Computed values

C12H9N3O2S (P-1) by r2SCAN+rVV10 shifted to the HSE06 gap → refractive index at 589 nm (at 25° from a) 1.72, refractive index at 589 nm (nearly perpendicular to the ab plane) 2.01, refractive index at 589 nm (at 42° from b) 2.12
MnGaF5·2H2O (Imma) by r2SCAN+U shifted to the HSE06 gap → refractive index at 589 nm (along a) 1.47, refractive index at 589 nm (along b) 1.44, refractive index at 589 nm (along c) 1.45
Cs3V2Br9 (P63/mmc) by r2SCAN+U+rVV10 shifted to the HSE06 gap → refractive index at 589 nm (across c) 1.97, refractive index at 589 nm (along c) 1.98
YbSnBr4 (P2/m) by r2SCAN+rVV10 shifted to the HSE06 gap → refractive index at 589 nm (nearly perpendicular to the bc plane) 2.05, refractive index at 589 nm (along b) 2.26, refractive index at 589 nm (at 6° from c) 2.33
C8H8Br2N2OSTe (P-1) by r2SCAN+rVV10 shifted to the HSE06 gap → refractive index at 589 nm (at 4° from a) 1.80, refractive index at 589 nm (at 13° from c) 2.41, refractive index at 589 nm (nearly perpendicular to the ac plane) 2.85
Ca3Ni3PdO8 (R-3m) by r2SCAN+U shifted to the HSE06 gap → refractive index at 589 nm (across c) 2.23, refractive index at 589 nm (along c) 2.13
Cs2PuI5Cl (I4mm) by r2SCAN+rVV10 shifted to the HSE06 gap → refractive index at 589 nm (across c) 1.80, refractive index at 589 nm (along c) 1.58
K2SbO2(PO4) (Pnma) by r2SCAN shifted to the HSE06 gap → refractive index at 589 nm (along a) 1.64, refractive index at 589 nm (along b) 1.66, refractive index at 589 nm (along c) 1.63